{"compound": "Ge-I", "system": "Cr interstitial defect", "method": "DD-RSH-CAM", "remark": "this charge state isn't settled", "distance from the Cr atom to its nearest neighbour, Ge (charge +1) [Å]": 2.56}